Computed values

WNa$_4$Se$_4$S (P$\bar{1}$), no spin / r²SCAN / atomic volume: 27.7 A^3/atom